First-principles data

Co1 F6 Pt1 (space group No. 148) by r²SCAN+U -> calculated direct band gap 2.52 eV